With r2SCAN+rVV10, we obtain for cubic tantalum germanide (Ta₇Ge) (Pm3̄) a volume of 17.6 Å3/atom.